DFT results

According to rev-vdW-DF2 with spin-orbit coupling, a 5-layer stack of WSe2 in AbA CaC AbA CaC AcA stacking (stacking sequence read from the bottom up, capital letters denote anions) (remark: not checked against measurements) has a conduction band minimum at 0.56 of the way along Γ–K relative to the top vacuum level of -4.097 eV, a layer 1 contribution to the CBM (layers counted from the bottom) of 9 %, a layer 2 contribution to the CBM (layers counted from the bottom) of 29 %, a layer 3 contribution to the CBM (layers counted from the bottom) of 28 %, a layer 4 contribution to the CBM (layers counted from the bottom) of 28 % and a layer 5 contribution to the CBM (layers counted from the bottom) of 6 %. At the rev-vdW-DF2 with spin-orbit coupling level, a 5-layer stack of MoS2 in AbA BcB AbA BaB CbC stacking (stacking sequence read from the bottom up, capital letters denote anions) (remark: not checked against measurements) shows a conduction band minimum at 0.53 of the way along Γ–K relative to the top vacuum level of -4.523 eV, a layer 1 contribution to the CBM (layers counted from the bottom) of 4 %, a layer 2 contribution to the CBM (layers counted from the bottom) of 11 %, a layer 3 contribution to the CBM (layers counted from the bottom) of 31 %, a layer 4 contribution to the CBM (layers counted from the bottom) of 34 % and a layer 5 contribution to the CBM (layers counted from the bottom) of 19 %.